First-principles data

We ran r2SCAN on Nb3Ni2 (space group P63/mmc) (+3.38% shear strain between [11-20] and [0001]) and found that its mean nearest-neighbor separation is 2.472 angstrom, its shortest center-to-vertex distance in the Ni coordination polyhedron is 2.459 angstrom and its longest Ni–neighbour distance in the first coordination sphere is 2.554 angstrom.
We ran r2SCAN on ZrSnPt2S8 (space group No. 12) (on the lattice of TiSnPt2S8) and found that its mean nearest-neighbor separation is 2.430 angstrom and its ⟨d⟩ from the Zr site to its 6 NNs is 2.557 angstrom.
When In2Al4AsPSb4 (space group No. 8) (+3.38% shear strain between [001] and [010]) is calculated with r2SCAN, the mean nearest-neighbor separation is 2.600 angstrom, the shortest center-to-vertex distance in the Al coordination polyhedron is 2.513 angstrom and the longest Al–neighbour distance in the first coordination sphere is 2.680 angstrom.
When BaMoF6 (space group No. 148) (+3.38% shear strain between [11-20] and [0001]) is calculated with PBEsol, the mean nearest-neighbor separation is 2.029 angstrom, the shortest center-to-vertex distance in the F coordination polyhedron is 1.955 angstrom and the longest F–neighbour distance in the first coordination sphere is 1.961 angstrom.
When Pt3Ag7 (space group C2/m) (+1.5% biaxial strain in the (001) plane, other dimensions held) is calculated with r2SCAN, the mean nearest-neighbor separation is 2.847 angstrom, the shortest center-to-vertex distance in the Pt coordination polyhedron is 2.832 angstrom and the longest Pt–neighbour distance in the first coordination sphere is 2.929 angstrom.
When Ta2Ru (space group No. 12) (+2.4% uniaxial strain along [100], other dimensions held) is calculated with r2SCAN, the mean nearest-neighbor separation is 2.691 angstrom, the shortest center-to-vertex distance in the Ru coordination polyhedron is 2.680 angstrom and the longest Ru–neighbour distance in the first coordination sphere is 3.365 angstrom.
When SrCoCuGe2 (space group No. 119) (on the lattice of SrPdCuGe2) is calculated with r2SCAN, the mean nearest-neighbor separation is 2.650 angstrom and the ⟨d⟩ from the Co site to its 4 NNs is 2.475 angstrom.
We ran r2SCAN on NbVRu4Zn2 (space group No. 123) (+1% uniaxial strain along [110], other dimensions held) and found that its mean nearest-neighbor separation is 2.622 angstrom, its shortest center-to-vertex distance in the Nb coordination polyhedron is 2.665 angstrom and its longest Nb–neighbour distance in the first coordination sphere is 2.682 angstrom.
We ran PBEsol on CmCl3 (space group No. 176) (+3.6% shear strain between [11-20] and [1-100]) and found that its mean nearest-neighbor separation is 2.822 angstrom, its minimum first-shell distance around Cm is 2.814 angstrom and its d_max (Cm to first-shell neighbours) is 2.935 angstrom.
When a sheet of InSe (+0.8% uniaxial strain along a shortest lattice vector) is calculated with r2SCAN, the mean nearest-neighbor separation is 2.651 angstrom, the thickness between the outermost atoms is 5.316 angstrom, the shortest center-to-vertex distance in the In coordination polyhedron is 2.651 angstrom, the longest In–neighbour distance in the first coordination sphere is 2.798 angstrom and the transverse in-plane strain ε_trans is -0.220 %.
When CrC2 (space group No. 191) (on the lattice of CrB2) is calculated with PBEsol, the mean nearest-neighbor separation is 1.888 angstrom and the ⟨d⟩ from the C site to its 3 NNs is 1.708 angstrom.
When PbHfS3 (space group No. 148) (+2.25% shear strain between [11-20] and [0001]) is calculated with HSE06, the mean nearest-neighbor separation is 2.576 angstrom, the shortest center-to-vertex distance in the S coordination polyhedron is 2.511 angstrom and the longest S–neighbour distance in the first coordination sphere is 2.580 angstrom.
We ran PBEsol on NdRu2AsP (space group No. 107) (on the lattice of LaRu2AsP) and found that its mean nearest-neighbor separation is 2.516 angstrom and its ⟨d⟩ from the Nd site to its 22 NNs is 3.481 angstrom.
We ran r2SCAN on Sr2ZrTaO6 (space group No. 225) (-1.5% uniaxial strain along [110], other dimensions held) and found that its mean nearest-neighbor separation is 2.170 angstrom, its shortest center-to-vertex distance in the Ta coordination polyhedron is 1.987 angstrom and its longest Ta–neighbour distance in the first coordination sphere is 2.000 angstrom.
When B20 CoGe (space group P213) (-3.6% biaxial strain in the (001) plane, other dimensions held) is calculated with r2SCAN, the mean nearest-neighbor separation is 2.316 angstrom, the shortest center-to-vertex distance in the Ge coordination polyhedron is 2.316 angstrom and the longest Ge–neighbour distance in the first coordination sphere is 2.796 angstrom.
We ran r2SCAN on Cr2B3 (space group No. 63) (+1% uniaxial strain along [010], other dimensions held) and found that its mean nearest-neighbor separation is 1.914 angstrom, its shortest center-to-vertex distance in the B coordination polyhedron is 1.706 angstrom and its longest B–neighbour distance in the first coordination sphere is 1.769 angstrom.
When Hf3PdCoAgAl3 (space group P-6) (on the lattice of Hf3PdCoCuAl3) is calculated with r2SCAN, the mean nearest-neighbor separation is 2.582 angstrom and the ⟨d⟩ from the Ag site to its 6 NNs is 2.550 angstrom.
When A15 Mo3Al (+2% uniaxial strain along [111], other dimensions held) is calculated with r2SCAN, the mean nearest-neighbor separation is 2.562 angstrom, the shortest center-to-vertex distance in the Al coordination polyhedron is 2.773 angstrom and the longest Al–neighbour distance in the first coordination sphere is 2.799 angstrom.
We ran PBEsol on Ge6S3Se2Te (space group No. 8) (+2.4% biaxial strain in the (001) plane, other dimensions held) and found that its mean nearest-neighbor separation is 2.580 angstrom, its shortest center-to-vertex distance in the S coordination polyhedron is 2.463 angstrom and its longest S–neighbour distance in the first coordination sphere is 3.131 angstrom.
When ZrTa2SnSe8 (space group No. 10) (+2% uniaxial strain along [010], other dimensions held) is calculated with r2SCAN+rVV10 (remark: doubtful: the cells may differ in a second way, such as a distortion that only some of them made, so their differences needn't come from the stated change), the mean nearest-neighbor separation is 2.605 angstrom, the shortest center-to-vertex distance in the Zr coordination polyhedron is 2.681 angstrom and the longest Zr–neighbour distance in the first coordination sphere is 2.688 angstrom.
We ran r2SCAN on Hg4SSe3 (space group No. 12) (on the lattice of Pb4SSe3) and found that its mean nearest-neighbor separation is 2.787 angstrom and its ⟨d⟩ from the Hg site to its 6 NNs is 3.079 angstrom.
We ran HSE06+D3 on indium selenide iodide (space group No. 156) (on the lattice of InSeBr) and found that its mean nearest-neighbor separation is 2.768 angstrom and its ⟨d⟩ from the I site to its 3 NNs is 3.042 angstrom.
When Ag3SH2 (space group Immm) (on the lattice of Ag3SF2) is calculated with r2SCAN, the mean nearest-neighbor separation is 2.120 angstrom and the ⟨d⟩ from the H site to its 4 NNs is 2.227 angstrom.
When Mg7CdSi4 (space group P-43m) (+0.75% shear strain between [110] and [001]) is calculated with r2SCAN, the mean nearest-neighbor separation is 2.728 angstrom, the shortest center-to-vertex distance in the Si coordination polyhedron is 2.709 angstrom and the longest Si–neighbour distance in the first coordination sphere is 2.775 angstrom.